DFT results

Rb2MnAs2 (space group Ibam)
functional: r²SCAN
formation energy: -0.5 eV/atom

WRe2Ni2Os (space group P21/m)
functional: r²SCAN
formation energy: 0.0 eV/atom

LuOF (space group R-3m)
functional: G0W0@r²SCAN
theoretical excess of the least direct gap over the band gap by G0W0, before the exciton: 0.14 eV

Li2Ge2O5 (space group Ccc2)
functional: r²SCAN+rVV10
density: 3.57 g/cm³
energy above competing phases: 60 meV/atom
cohesive energy: 4.88 eV/atom

Hf5Si3 (space group P63/mcm)
functional: GGA-PBE
volume: 19 Å³/atom

ordered MgHf0.5Ti0.5O3 (space group R3)
functional: PBE0
band gap by PBE0: 6.31 eV

HfZr2Se4S2 (space group C2/m)
functional: r²SCAN+rVV10
density: 5.55 g/cm³
energy above competing phases: 9 meV/atom
cohesive energy: 5.60 eV/atom

CsLu3O5 (space group Pnma)
functional: r²SCANh
formation energy: -3.4 eV/atom